Calculated properties

1. 4H-carborundum, Os on the Si site (Os_Si), 4H polytype, charge +2, spin 1, on the quasi-cubic site of Si, about C3v symmetry, nucleus: Os with 4 C at 1.94 Å, part of the defect and with the most spin: PBEsol on HSE06 geometries (remark: transition-metal guests' couplings missed their lab check; much of the isotropic part may be the PAW potential's error; the PAW potential made test molecules' isotropic parts too large; the orbital term is left out, and may be large; the isotropic part lacks core polarization) A_iso(¹⁸⁹Os) -105 MHz
2. anatase TiO2 (I41/amd) with H/(H+O) = 3.12% (1.8×10²¹ cm⁻³), without spin-orbit coupling, periodic arrangement of neutral dopant atoms, undoped bulk r2SCAN cell dimensions: LAK on r2SCAN geometries (remark: the same calculation in HSE06 missed its lab check) electron optical mass (pristine host, rigid-band model, same carrier concentration) 1.14 m_0, unscreened intraband plasma energy ħω_p of the dopant-free host with the Fermi level rigidly shifted to the same electron density 1.49 eV
3. α-cristobalite SiO2(101) with 4.9 single silanols per nm², band of the O-H stretch of OH bonded to Si (the lower in wavenumber of 2 such; one mode per cell) at the reacting site after the step O-SiMe3* + Si2Cl6 → O-Si(SiCl3)Cl2* + SiMe3Cl (earlier: SiMe3(NMe2) binds at O-H and loses NMe2 as HNMe2; SiCl3 = trichlorosilyl), 1.6 nm² cell: r2SCAN+rVV10 (remark: the product may have lower forms) mean bond distance of the stretching bonds 0.963 Å, Cartesian interatomic force constant along the bond 49.2 eV/Å²
4. bare C54-TiSi2(001), surface Si atom (bonded to 2 Si and 4 Ti, and to C of the adsorbate; 0.2 Å above the adsorbate-free surface's top heavy atom) beside intact adsorbed CH3, coverage 0.64 per nm²: r2SCAN+rVV10 (remark: the thin slab distorts; the surface is metastable, as it has a lower form) minimum Si–Si bond length 2.51 Å, longest Si–Si bond 2.59 Å, min. Si-Ti bond distance 2.65 Å, longest Si–Ti bond 3.02 Å, d(Si–C_ads) 1.95 Å
5. 5-atom Pd nanocluster on the CH3-capped Si(111) surface, one CH3 per top Si atom, putative global minimum, unreacted with the surface: r2SCAN+rVV10 (remark: this method missed its lab check; an atom lies within the surface; the lowest form lies wholly beneath the top layer; rests on an intact structure that is metastable against reacting with the surface; this method wrongly makes the bulk metal magnetic; the flat form isn't level) energy per metal atom referenced to the bulk phase of the metal 0.69 eV
6. amorphous GaZnO_x (Ga/Zn = 2/1), O atom (bonded to 1 Ga and 2 Zn at 1.78 to 1.95 Å), defect-free quenched configuration #7: HSE06 on r2SCAN geometries (remark: such values missed their lab check; a learned potential made the glass) ¹⁷O quadrupole coupling constant (C_Q) 3.95 MHz
7. the reaction Cu(P(CH3)3)(acac)(g) + 7/2 O3(g) → Cu(s) + CH3C(O)CHCO(g) + P(CH3)3(g) + CO2(g) + 7/2 O2(g) + 3/2 H2O(g), acac: acetylacetonate: r2SCAN+rVV10//rev-vdW-DF2 (remark: this method missed its lab check, putting depositions too far uphill) reaction energy from total electronic energies -11.99 eV, Δ_rG at 200 °C, p_i = 1 bar for every gas -14.57 eV, Δ_rG at 300 °C, p_i = 1 bar for every gas -15.09 eV, Δ_rG at 400 °C, p_i = 1 bar for every gas -15.60 eV
8. interstitial W in amorphous GeSe, charge state q = +5, electron chemical potential at midgap, average over the cells' most stable sites: HSE06 on r2SCAN geometries (remark: not checked against measurements; a learned potential made the glass) formation energy with μ_W set to the energy of an isolated W atom -4.26 eV
9. gaseous SiH(NSi2H6), name: (disilylamido)hydridosilicon: binary-encounter-Bethe (BEB) theory on G0W0 levels//ωB97X-D3(BJ) (remark: not checked against measurements) ionization rate constant K_iz for Maxwellian electrons at T_e = 2 eV 5.3e-16 m³/s, ionization rate constant K_iz for Maxwellian electrons at T_e = 3 eV 4e-15 m³/s, ionization rate constant K_iz for Maxwellian electrons at T_e = 5 eV 2.4e-14 m³/s, ionization rate constant K_iz for Maxwellian electrons at T_e = 10 eV 1.2e-13 m³/s
10. wurtzite GaN (space group P63mc), Mn on Ga's site next to O on N's site, charge 0, spin 5/2, about Cs symmetry, nucleus: Ga with 4 N at 1.92 to 1.96 Å, 3.17 Å from the atom with the most spin, mean of 2 alike: DD-PBE0 on HSE06 geometries (remark: the isotropic part lacks core polarization) ⁶⁹Ga isotropic hyperfine coupling 8.08 MHz, ⁶⁹Ga anisotropic hyperfine parameter b (A∥ = a + 2b) 0.65 MHz
11. rutile TiO2 (space group P42/mnm), F on O's site next to F on O's site, charge +1, spin 1/2, about C1 symmetry, nucleus: F with 3 Ti at 2.12 to 2.14 Å, part of the defect, 6.78 Å from the atom with the most spin: DFT-HSE06 (remark: this charge is never the stable one) atomic spin population (Voronoi partitioning) 0.000 electrons
12. polar orthorhombic (Pca21) HfO2 with La on 6.25% of the cation sites and compensating vacancies on 1.56% of the O sites, (001) film at 0% biaxial strain, one quasi-random Hf30La2O63 cell, single domain, axis 1 the long one and 3 along the polarization as counted from fluorite: DFT-r2SCAN (remark: not checked against measurements) stiffness coefficient C44 90 GPa, stiffness coefficient C55 78 GPa, stiffness coefficient C66 115 GPa
13. hexagonal tantalum disilicide (space group P6_222, hexagonal), C40, tension ∥ [0001], all other σ_ij = 0: RPBE (remark: past the first instability in r2SCAN) tensile stress (true) at 17.5% extension 33.5 GPa, tensile stress (true) at 20% extension 33.8 GPa, tensile stress (true) at 22.5% extension 33.5 GPa, tensile stress (true) at 25% extension 32.4 GPa
14. non-crystalline In–Ga–Zn oxide with [In]:[Ga]:[Zn] = 1:1:4, Zn atom (bonded to 4 O; 3.71 Å from the defect) at an O vacancy with one H 3.4 Å away (charge -1; as H on metal; the missing O was bonded to 1 Ga and 2 Zn; the metals nearest to the vacant site are Zn at 1.6 Å, Zn at 1.7 Å, Zn at 2.1 Å, Zn at 2.2 Å and Zn at 3.3 Å): DFT-r2SCAN (remark: such values missed their lab check; a learned potential made the glass; it may ionize in a larger cell; metals trap two of the electrons, and in HSE06 such forms are almost never as stable as charge +1; includes a lasting rearrangement of the glass) ⁶⁷Zn quadrupolar coupling constant C_Q -22.5 MHz, electric field gradient asymmetry parameter 0.82
15. an intermediate of the gas-phase ligand exchange Mo(CH2CHCH2)Cp(CO)2 + TiCl4 → MoCpCl(CO)2 + Ti(CH2CHCH2)Cl3, singlet, with both the old and the new bonds: PW6B95-D3(BJ)//ωB97X-D3(BJ) (remark: not checked against measurements) ΔH_298 with respect to the isolated reactants 50.8 kJ mol⁻¹
16. aqueous-phase reaction of F⁻ with SiF3-SiH2F (Si cluster model) that breaks the Si-Si bond, 3 added explicit waters, c(etchant) = 1 mol/L, along the associative path: ωB97M-V/SMD//B3LYP-D4 (remark: this method missed its lab check; rough, as its top isn't a saddle) ΔE‡_elec(gas) contribution to ΔG‡ (25 °C) 76.3 kJ mol⁻¹, solvation contribution to the Gibbs free energy of activation (implicit solvent, 25 °C) -2.1 kJ mol⁻¹, zero-point energy contribution to the Gibbs free energy of activation at 25 °C -3.2 kJ mol⁻¹, thermal enthalpy term ΔH‡_therm of the Gibbs energy of activation at 25 °C -5.0 kJ mol⁻¹, entropic barrier −TΔS‡ at 25 °C 10.7 kJ mol⁻¹
17. gas-phase reaction Cr(CO)5(NMe3) → Cr(CO)5 + NMe3: a collision-limit estimate on PBE0-D3(BJ) (remark: not checked against measurements) log10 k_∞ (s⁻¹), upper bound, 200 °C 4.8, log10 k_∞ (s⁻¹), upper bound, 300 °C 7.2, log10 k_∞ (s⁻¹), upper bound, 400 °C 8.8
18. non-crystalline In–Ga–Zn oxide with [In]:[Ga]:[Zn] = 2:3:1, O atom (bonded to 2 In and 1 Ga; 3.25 Å from the defect) at an O vacancy (charge 0; the missing O was bonded to 2 In and 2 Ga; nearest metals Ga at 1.6 Å, In at 2.0 Å, In at 2.2 Å, Ga at 2.2 Å and Zn at 3.5 Å): DFT-r2SCAN (remark: such values missed their lab check; a learned potential made the glass) ¹⁷O quadrupole coupling constant (C_Q) 3.52 MHz, electric field gradient asymmetry parameter 0.37
19. amorphous InGaZnO4 surface at a coverage of 6.9 OH per nm², surface Ga atom (bonded to 4 O, and to O of the adsorbate; 1.1 Å below the adsorbate-free surface's top heavy atom) beside the adsorbed product of the step O-TiCl3* + H2O → O-TiCl2(OH)* + HCl (earlier: TiCl4 binds at O-H and loses Cl as HCl), at a coverage of 0.86/nm²: PBEsol ΔSCF on r2SCAN+rVV10 geometries (remark: its lab check passed, but had no case like this; one small patch, and a learned potential made the glass; the surface is metastable, as it has a lower form; its calibration, in a metal, may not carry over; the product may have lower forms) Ga 2p3/2 binding energy (referenced to the vacuum level of the adsorbate-free surface, calibrated to one measured line) 1121.89 eV
20. clean Co(0001), surface Co atom (bonded to 9 Co, and to C and Al of the adsorbate; 0.1 Å above the adsorbate-free surface's top heavy atom) beside intact adsorbed AlEt3, at a coverage of 1.19/nm²: PBEsol ΔSCF on r2SCAN+rVV10 geometries (remark: its lab check passed, but had no case like this; partly dissociated, with a bond stretched by over 18%; at best metastable, as a reacted form is lower; about the mean of a spin-split line) binding energy offset of the cobalt 2p3/2 photoemission peak from the substrate's own peak -0.02 eV
21. hydroxylated monoclinic HfO2(-111) surface (2.3 terminal OH/nm², 2.3 bridging OH/nm²), Si atom (in H3OSi; bonded to 2 H and O, and to 2 O of the surface) of the adsorbed product of the step O-SiH2(NHtBu)* + H2O → O-SiH2(OH)* + tBuNH2 (earlier: SiH2(NHtBu)2 binds at O-H and loses NHtBu as tBuNH2), at a coverage of 0.76/nm²: PBEsol ΔSCF on r2SCAN+rVV10 geometries (remark: its lab check passed, but had no case like this; the product may have lower forms) Si 2p3/2 binding energy (referenced to the vacuum level of the adsorbate-free surface, calibrated to one measured line) 106.56 eV
22. cubic iridium (space group Fm-3m, cubic), freestanding 5.12 nm (111) film, conduction along [1-21] at 300 K, 23 atomic planes thick: DFT-r2SCAN (remark: not checked against measurements) G_ball/W 111 G₀/nm, ballistic conductance per unit area 1.68 ×10¹⁵ S/m², bulk-normalized ballistic conductance per area 0.845, (σ/τ)/(σ/τ)_bulk at equal constant τ 0.756
23. RhCl(PF3)2* → RhCl(PF3)* + PF3* on CO-precovered Rh(211) (7.3 CO/nm²), periodic surface cell of 1.78 square nanometres: r2SCAN+rVV10//rev-vdW-DF2 (remark: the same calculation in rev-vdW-DF2 missed its lab check on clean surfaces' barriers; the slab's lower magnetic state isn't used) apparent activation barrier, referenced to the gas-phase reactant -3.70 eV
24. heavily doped InGaZnO4 (R3m) in which 1.4×10²¹ rhenium atoms per cm³ replace 11.1% of the zinc atoms, layer-segregated Ga–Zn crystal, periodic neutral dopants, host r2SCAN lattice, Wyckoff site symmetry 1, SOC off: LAK on r2SCAN geometries (remark: not checked against measurements; another form is close in energy, and other methods may prefer it) calculated mean energy of the 2nd-lowest majority-channel Re d in-gap level relative to the valence band top 1.21 eV, calculated bottom of the second-lowest majority-spin Re d level in the gap (above the valence band edge) 1.20 eV, calculated top of the second-lowest majority-spin Re d level in the gap (above the valence band edge) 1.23 eV, occupation of the second-lowest majority-spin Re d level in the band gap 100 %, share on Re of the second-lowest majority-spin Re d level in the gap 66 %